Q: What does LAK on r²SCAN geometries give for an O atom (bonded to 3 In and 1 Zn; 3.10 Å from the defect) at an O vacancy (charge +2; the missing O was bonded to 2 In and 1 Zn; nearest metals Zn at 1.9 Å, In at 2.2 Å, In at 2.3 Å, In at 3.2 Å and In at 3.5 Å) in amorphous indium gallium zinc oxide with an atomic ratio of In:Ga:Zn = 10:1:1 (remark: such values missed their lab check; a learned potential made the glass)?
A: The quadrupole coupling C_Q of ¹⁷O is 2.65 MHz.

Task: estimate the HSE result for a complex of a Na interstitial and a S-on-O substitution in alpha-quartz SiO2 in P3221, No. 154 (charge 0, spin 1/2, about C1 symmetry, nucleus: Si with 3 O at 1.69 to 1.73 Å and 1 S at 2.24 Å, with the most spin) (remark: the isotropic part lacks core polarization).
Answer: principal ²⁹Si hyperfine value (smallest in size) -1286 MHz, principal ²⁹Si hyperfine value (middle in size) -1296 MHz and principal ²⁹Si hyperfine value (largest in size) -1423 MHz